First-principles data

delta′-Ti2N [#141] by r²SCAN -> mean linear thermal expansion (100 K) 1.6 ppm/K, mean linear thermal expansion (200 K) 3.8 ppm/K, mean linear thermal expansion (300 K) 5.1 ppm/K, mean linear thermal expansion (400 K) 5.7 ppm/K, mean linear thermal expansion (500 K) 6.1 ppm/K, mean linear thermal expansion (700 K) 6.5 ppm/K
Pd2MnSn [#225] by r²SCAN -> mean linear thermal expansion (1000 K) 16.5 ppm/K